Simulation summary

r2SCAN + Boltzmann transport with a constant relaxation time predicts that V2CAs MAX phase (at the r2SCAN equilibrium geometry) (remark: this method missed its lab check on Hall coefficients for a constant mean free path) has a 295 K ordinary Hall coeff. (low field, B along a, − for electrons, + for holes) of -1.85 ×10⁻¹⁰ m³/C, an initial slope dρ_H/dB of the ordinary Hall resistivity at 295 K for B ∥ c (negative if electron-like) of -2.21 ×10⁻¹⁰ m³/C and an ordinary Hall effect (OHE) coefficient averaged over orientations at 295 K (weak field, negative for electrons) of -1.97 ×10⁻¹⁰ m³/C. HSE06 + Boltzmann transport with a constant mean free path predicts that Zr4NiP (space group P4/mcc) (r2SCAN structure) (remark: the same calculation in r2SCAN missed its lab check) has a 295 K ordinary Hall coeff. (low field, B along a, − for electrons, + for holes) of 3.39 ×10⁻¹⁰ m³/C, an initial slope dρ_H/dB of the ordinary Hall resistivity at 295 K for B ∥ c (negative if electron-like) of -3.85 ×10⁻¹⁰ m³/C and an ordinary Hall effect (OHE) coefficient averaged over orientations at 295 K (weak field, negative for electrons) of 0.977 ×10⁻¹⁰ m³/C. r2SCAN+SOC + Boltzmann transport with a constant relaxation time gives cubic Nb3Al2N (space group P4_132) (at the r2SCAN equilibrium geometry) (remark: the same calculation in r2SCAN missed its lab check on Hall coefficients for a constant mean free path) a 295 K ordinary Hall coeff. (low field, − for electrons, + for holes) of 0.241 ×10⁻¹⁰ m³/C. HSE06 + Boltzmann transport with a constant mean free path gives D024 TiNi3 (at the r2SCAN equilibrium geometry) (remark: the same calculation in r2SCAN missed its lab check; a component's sign depends on the scattering that is assumed) a 295 K ordinary Hall coeff. (low field, B along a, − for electrons, + for holes) of -6.61 ×10⁻¹⁰ m³/C, an initial slope dρ_H/dB of the ordinary Hall resistivity at 295 K for B ∥ c (negative if electron-like) of 19.5 ×10⁻¹⁰ m³/C and an ordinary Hall effect (OHE) coefficient averaged over orientations at 295 K (weak field, negative for electrons) of 2.10 ×10⁻¹⁰ m³/C. r2SCAN + Boltzmann transport with electron-phonon scattering predicts that cubic PdIn (space group Pm-3m) (remark: this method missed its lab check on Hall coefficients for a constant mean free path) has a 295 K ordinary Hall coeff. (low field, − for electrons, + for holes) of 0.687 ×10⁻¹⁰ m³/C and a phonon-limited Hall mobility μH at 295 K of 6.7 cm2/V·s. LAK + Boltzmann transport with a constant relaxation time gives hexagonal CaNi2Si (space group P6_3/mmc) (at the r2SCAN equilibrium geometry) (remark: the same calculation in r2SCAN missed its lab check on Hall coefficients for a constant mean free path; so anisotropic that a polycrystal's value can lie far from the mean) a 295 K ordinary Hall coeff. (low field, B along a, − for electrons, + for holes) of -1.13 ×10⁻¹⁰ m³/C, an initial slope dρ_H/dB of the ordinary Hall resistivity at 295 K for B ∥ c (negative if electron-like) of 0.902 ×10⁻¹⁰ m³/C and an ordinary Hall effect (OHE) coefficient averaged over orientations at 295 K (weak field, negative for electrons) of -0.452 ×10⁻¹⁰ m³/C. PBEsol + Boltzmann transport with a constant relaxation time predicts that L12 Al3Lu (space group Pm-3m) (at the r2SCAN equilibrium geometry) (remark: the same calculation in r2SCAN missed its lab check on Hall coefficients for a constant mean free path) has a 295 K ordinary Hall coeff. (low field, − for electrons, + for holes) of -2.67 ×10⁻¹⁰ m³/C. PBEsol + Boltzmann transport with a constant mean free path gives orthorhombic Ca2Hg (space group Pnma) (structure optimized with r2SCAN, axes chosen so that c > a > b) (remark: the same calculation in r2SCAN missed its lab check; so anisotropic that a polycrystal's value can lie far from the mean) a 295 K ordinary Hall coeff. (low field, B along a, − for electrons, + for holes) of -7.12 ×10⁻¹⁰ m³/C, an ordinary RH at 295 K (H ∥ b, low-field limit, negative if electron-like) of -11.0 ×10⁻¹⁰ m³/C, an initial slope dρ_H/dB of the ordinary Hall resistivity at 295 K for B ∥ c (negative if electron-like) of -6.46 ×10⁻¹⁰ m³/C and an ordinary Hall effect (OHE) coefficient averaged over orientations at 295 K (weak field, negative for electrons) of -8.19 ×10⁻¹⁰ m³/C.